Simulation summary

Compound & Symmetry & Case & Theory & Result \\
\hline
indium disilicate (In$_{2}$Si$_{2}$O$_{7}$) & Fd$\bar{3}$m & Pt$_\text{In}$ defect, substituted fraction x = 1/8 & HISS & calculated largest energy gap near the Fermi level 3.509 eV; calculated electronic gap between occupied and empty levels 3.509 eV; net spin magnetic moment per cell 1 μ_B; maximum spin magnetic moment on a single atom 0.593 μ_B \\
Cd$_{4}$ZnS$_{4}$Se & Imm2 & - & r²SCAN+D3(BJ)-ATM & calculated largest energy gap near the Fermi level 1.488 eV; calculated electronic gap between occupied and empty levels 1.488 eV \\